Computed values

We ran r2SCAN meta-GGA on MgCuLiS2 in #156 and found that its optical permittivity ε_opt is 5.50, its frequency of the lowest-lying optical mode is 68 cm-1, its highest phonon frequency at Γ with the non-analytical term correction is 402 cm-1 and its frequency of Li vibrating in phase with its periodic images is 227 cm-1.

When W2ScLuN6 in #7 is calculated with r2SCAN+rVV10, the mean atomic volume is 11 Å³/atom.

When K2Ga2As2O7 in P-3m1 is calculated with HSE06 hybrid DFT, the theoretical E_g (direct) is 5.61 eV.

We ran HSE06 hybrid DFT on VCs3Se4 in #62 and found that its theoretical E_g (direct) is 2.40 eV.

We ran r2SCAN meta-GGA on Ru3TaB in #221 and found that its enthalpy of formation is -0.3 eV/atom.

We ran r2SCAN with independent particles and HSE06's gap on NbGa3Ba3Si2O14 in #150 and found that its ion-clamped dielectric constant within the independent-particle approximation (IPA) is 3.26, its ν_d is 42.3, its polarization-dependent absorption edge shift is 0.17 eV and its optical absorption coefficient α at 589 nm is 0.00 per μm.

When SnF2 in #136 is calculated with r2SCAN with independent particles and HSE06's gap, at 589 nm, the double refraction at 589 nm (if that is longer than the direct-gap wavelength) is 0.030 and the n at 589 nm (for ħω < direct E_g) is 1.96.

We ran r2SCAN+rVV10, averaged at 300 K on Cd2Ga5As5I4 in Imm2 and found that its average hole effective mass is 0.88 m0.

When C15 Be2Cu (compare: mixture) is calculated with RPBE, the DFT-RPBE band gap energy E_g is 0.00 eV.

We ran r2SCAN+rVV10 on Rb2H in #166 and found that its theoretical density is 2.19 g cm⁻³, its energy above the lowest-energy combination of other phases is 69 meV atom⁻¹, its cohesive energy (E_coh) is 1.45 eV/atom and its N(E_F) is 0.31 per eV per atom.

When MgKBr3 in #63 is calculated with r2SCAN meta-GGA, the optical permittivity ε_opt is 3.10.

We ran r2SCAN meta-GGA on NiBaF6 in #148 and found that its mean atomic volume is 13 Å³/atom.

We ran r2SCAN meta-GGA on PdRu2Hf3 in #164 and found that its theoretical density is 13.54 g cm⁻³, its energy above the lowest-energy combination of other phases is 78 meV atom⁻¹, its cohesive energy (E_coh) is 6.69 eV/atom and its N(E_F) is 0.67 per eV per atom.

We ran DD-r2SCANH with spin-orbit coupling on BaLi2GeO4 in #152 and found that its E_g^dir − E_g (DD-r2SCANH) is 0.00 eV.

When Ba4Sb2O in #107 is calculated with r2SCAN meta-GGA, the net magnetization is 0.0 μ_B/atom.

We ran r2SCAN+rVV10 with independent particles and HSE06's gap, at long wavelengths on GaScOBr2 in #63 and found that its independent-particle birefringence Δn in the long-wavelength limit is 0.038 and its index of refraction n(λ → ∞) at the independent-particle level is 2.18.

We ran r2SCAN, of the electrons alone, at long wavelengths on SrVO2N in P4mm and found that its n is 2.418 and its refractive index anisotropy (Δn) is 0.261.

When AlBaSiH in #156 is calculated with r2SCAN+rVV10, the theoretical density is 3.83 g cm⁻³ and the cohesive energy (E_coh) is 3.84 eV/atom.

We ran r2SCAN meta-GGA on Zr2N in I41/amd and found that its mean atomic volume is 16 Å³/atom.

When TiBaSi3O9 (benitoite, P-6c2) is measured, the density is 3.65 g/cm³ (from specific gravity). When TiBaSi3O9 in #173 is calculated with r2SCAN meta-GGA, the theoretical density is 3.47 g cm⁻³, the energy above the lowest-energy combination of other phases is 36 meV atom⁻¹ and the cohesive energy (E_coh) is 6.47 eV/atom.

When Sn3Te2Br2 in R-3m is calculated with r2SCAN+rVV10, the net magnetization is 0.0 μ_B/atom.

When Be2ZnSe3 in #44 is calculated with a calculation of effective masses (r2SCAN on HSE06's structure, without spin-orbit coupling), the average hole effective mass (r2SCAN) is 0.52 m0, the DOS effective mass of electrons m_de is 0.47 m0, the lightest principal electron mass is 0.26 m0, the maximum directional electron effective mass is 0.81 m0, the energy separation to the next conduction band at the CBM is 1.15 eV and the hole density-of-states effective mass is 0.94 m0.

We ran HSE06 hybrid DFT on Ga2CaN2 in #187 and found that its enthalpy of formation is -0.6 eV/atom.

We ran r2SCAN+rVV10 on SnBi2Te2 in #164 (remark: only rough, in a semimetal) and found that its ratio of the two largest principal plasma energies (smaller/larger) is 1.

When K2AlHTe2 in Ibam is calculated with r2SCAN+rVV10, the mean atomic volume is 35 Å³/atom.

When Cd3Ge4Te7 in #146 is calculated with r2SCAN+rVV10, the mean atomic volume is 27 Å³/atom.

When Be4PN2 in #227 is calculated with r2SCAN meta-GGA (remark: the magnetic order is undecided), the maximum on-site magnetic moment is 0.10 μ_B, the magnetization is 0.07 T and the unsigned degree of spin polarisation at E_F is 38 %.

When Bi3YO6 in #206 is calculated with HSE06 hybrid DFT, the optical permittivity ε_opt is 5.41, the frequency of the lowest Γ-point optical mode is -129 cm-1 and the highest phonon frequency at Γ with the non-analytical term correction is 546 cm-1.

When SrCaCdO3 in C2/m is calculated with HSE06 hybrid DFT, the theoretical E_g (direct) is 4.03 eV, the theoretical density is 5.48 g cm⁻³ and the energy above the lowest-energy combination of other phases is 25 meV atom⁻¹.

We ran DFT (PBEsol) on TmPt4Al in I4/mmm and found that its theoretical density is 17.24 g cm⁻³ and its N(E_F) is 0.26 per eV per atom.

When GaAuHf in #187 is calculated with r2SCAN meta-GGA, the enthalpy of formation is -0.6 eV/atom.

When Sn3Bi2Se6 in #12 is calculated with r2SCAN+rVV10, the mean atomic volume is 28 Å³/atom.